First-principles data

Calculations on RbSmCdCl6 (space group P-31c, #163) with r²SCAN+rVV10 yield an effective hole mass parallel to the ab plane of 11 m_e and a hole effective mass along the c axis of 29 m_e.

Calculations on Li2ThSnBr8 (space group P-1) with r²SCAN+rVV10 yield a mh at 4° to [001] of 0.69 m_e, a hole effective mass mh* at 12° to the [110] axis of 3.9 m_e and a hole effective mass mh* at 15° to the [1−10] axis of 9.2 m_e.

Calculations on KCu2Mg2V3O12 (space group C2/c) with r²SCAN yield a hole effective mass along the c axis of 2.4 m_e.

Calculations on YHTe (space group P-6m2, #187) with r²SCAN yield an effective hole mass parallel to the ab plane of 0.17 m_e and a hole effective mass along the c axis of 1.0 m_e.